Calculated properties

| Formula | Symmetry | Functional | Result |
|---|---|---|---|
| SnIrS | P21/c | DFT (r2SCAN) | hole mass (normal to the bc plane) 0.20 m_e; hole mass (along b) 0.58 m_e; hole mass (along c) 1.1 m_e |
| gallium(III) arsenate | I-4 | DFT (r2SCAN) | hole mass (in the ab plane) 7.2 m_e; hole mass (along c) 7.7 m_e |
| K2AgCl2F2 | Cmce | DFT (r2SCAN) | hole mass (along b) 1.3 m_e; hole mass (along c) 1.4 m_e |
| paraelectric lithium metaniobate | - | DFT (r2SCAN) | hole mass (in the ab plane) 2.8 m_e; hole mass (along c) 2.7 m_e |
| Sr4MnTiO8 | Cmmm | r2SCAN+U | hole mass (along b) 1.2 m_e; hole mass (along a) 2.8 m_e; hole mass (along c) 3.2 m_e |
| CsHgAsS3 | P21/c | r2SCAN+rVV10 | hole mass (at 2° from c) 1.4 m_e; hole mass (along b) 5.5 m_e; hole mass (at 2° from the normal to the bc plane) 8.6 m_e |
| Ca2ZnP2 | Cmc21 | DFT (r2SCAN) | hole mass (along a) 0.27 m_e; hole mass (along b) 0.89 m_e; hole mass (along c) 1.4 m_e |
| RbPb2VCl8 | P2/m | r2SCAN+U+rVV10 | hole mass (along b) 4.3 m_e; hole mass (along c) 4.4 m_e |
| C23H16S | P-1 | r2SCAN+rVV10 | hole mass (at 3° from a) 3.3 m_e; hole mass (at 6° from the normal to the ab plane) 24 m_e |
| Cs4ThO4 | C2/m | r2SCAN+rVV10 | hole mass (at 13° from the normal to the ab plane) 0.94 m_e; hole mass (along b) 12 m_e; hole mass (at 13° from a) 34 m_e |
| ordered Cs1.5Rb0.5CoBr4 | P-3m1 | r2SCAN+U+rVV10 | hole mass (in the ab plane) 27 m_e |
| K2BaThSe4 | P2/m | r2SCAN+rVV10 | hole mass (along b) 0.85 m_e; hole mass (at 4° from the normal to the bc plane) 0.93 m_e; hole mass (at 4° from c) 3.1 m_e |
| Ce3CmV4O16 | C222 | r2SCAN+U | hole mass (along a) 4.6 m_e |
| CuAu-ordered GaAlAs2 | P-4m2 | DFT (r2SCAN) | hole mass (in the ab plane) 0.44 m_e; hole mass (along c) 0.45 m_e |
| Sr7O(BO3)4 | C2/c | DFT (r2SCAN) | hole mass (at 19° from the normal to the bc plane) 20 m_e; hole mass (at 19° from c) 41 m_e |
| K2HgGeCl6 | R3 | r2SCAN+rVV10 | hole mass (in the ab plane) 0.68 m_e; hole mass (along c) 0.66 m_e |
| Ti3O3N2 | Cmcm | DFT (r2SCAN) | hole mass (along c) 0.78 m_e; hole mass (along a) 0.79 m_e; hole mass (along b) 1.7 m_e |
| AuNpO5 | C2/m | DFT (r2SCAN) | hole mass (at 4° from a) 0.93 m_e; hole mass (along b) 0.98 m_e; hole mass (at 4° from the normal to the ab plane) 8.6 m_e |
| Ge2S3Br2 | P-1 | r2SCAN+rVV10 | hole mass (at 6° from [011]) 4.2 m_e; hole mass (at 22° from [1−10]) 9.5 m_e; hole mass (at 17° from [11−1]) 14 m_e |
| K3Mg2VF9 | P-3m1 | r2SCAN+U | hole mass (in the ab plane) 29 m_e |
| ordered Ba0.5Sr0.5ZnOTe | P3m1 | DFT (r2SCAN) | hole mass (in the ab plane) 0.52 m_e; hole mass (along c) 5.2 m_e |
| AgBr7 | P-1 | r2SCAN+rVV10 | hole mass (at 7° from [110]) 1.6 m_e; hole mass (at 17° from [1−1−1]) 2.6 m_e; hole mass (at 15° from [1−11]) 5.2 m_e |
| CdC5ONH5Cl2 | C2/c | r2SCAN+rVV10 | hole mass (at 7° from the normal to the bc plane) 1.6 m_e; hole mass (along b) 17 m_e; hole mass (at 7° from c) 25 m_e |
| BaAl2SiS6 | P1 | DFT (r2SCAN) | hole mass (at 13° from [111]) 1.3 m_e; hole mass (at 12° from [10−1]) 2.9 m_e; hole mass (at 13° from [1−11]) 5.6 m_e |
| Na3La2HoSe6 | C2/m | r2SCAN+rVV10 | hole mass (normal to the ab plane) 0.78 m_e; hole mass (along b) 1.9 m_e; hole mass (along a) 2.0 m_e |
| Mn(PO4)(OH) | P-1 | r2SCAN+U | hole mass (at 13° from the normal to the bc plane) 2.0 m_e; hole mass (at 28° from [011]) 3.4 m_e; hole mass (at 11° from [01−1]) 17 m_e |
| Ca2P2Se6 | P21/c | DFT (r2SCAN) | hole mass (at 6° from the normal to the ab plane) 1.1 m_e; hole mass (at 6° from a) 2.4 m_e; hole mass (along b) 3.3 m_e |
| CoV5(PO4)6 | P1 | r2SCAN+U | hole mass (at 4° from b) 8.8 m_e |
| ordered K0.5Li0.5AlCl4 | R-3 | r2SCAN+rVV10 | hole mass (in the ab plane) 10 m_e; hole mass (along c) 6.3 m_e |
| Na2SrV4O12 | P4/nbm | DFT (r2SCAN) | hole mass (in the ab plane) 11 m_e; hole mass (along c) 2.2 m_e |
| Zn4Si2O7(OH)2 | Cm | DFT (r2SCAN) | hole mass (along b) 3.1 m_e; hole mass (at 15° from a) 5.8 m_e; hole mass (at 15° from the normal to the ab plane) 12 m_e |
| BaCaMgP2 | Cmc21 | r2SCAN+rVV10 | hole mass (along c) 0.26 m_e; hole mass (along b) 1.3 m_e; hole mass (along a) 1.3 m_e |